First-principles data

Formula, System, Functional, Remark, Stable charge with the Fermi level at the VBM of Al0.25Ga0.75N [e]
an N vacancy near the interface of SiO2 on the polar faces of Al0.25Ga0.75N, "1.3 Å into the Al0.25Ga0.75N from interface 1, the metal face, (0001), of Al0.25Ga0.75N against SiO2, at a site bonded to 1 Al + 3 Ga", r2SCAN meta-GGA, one site in one model; shallow levels aren't counted; the defect moves or rebonds away from this site, 3